DFT results

a-InGaZnO4 (low density, 4.75 g/cc), O atom (neighbours Zn at 1.82 Å (which has 3 O), In at 2.10 Å (5 O), In at 2.23 Å (5 O); 3.91 Å from the defect) at an O vacancy (charge 0; the missing O was bonded to 3 In and 1 Ga; nearest metals In at 2.0 Å, Ga at 2.0 Å, In at 2.2 Å, In at 2.5 Å and Zn at 3.5 Å), 1 eV broadening, energies calibrated against the measured ZnO peak
functional: LAK with a full core hole on r²SCAN geometries
remark: not checked against measurements; a learned potential made the glass
cross section at the 1st of 5 maxima in the O K-edge NEXAFS spectrum: 0.73 Mb
maximum cross-section σ_max of O K-edge absorption peak 2 of 5: 0.65 Mb
O K-edge XANES peak cross-section (peak 3 of 5): 0.60 Mb
cross section at the 4th of 5 maxima in the O K-edge XANES: 0.43 Mb
cross section at the 5th of 5 maxima in the O K-edge XANES: 0.47 Mb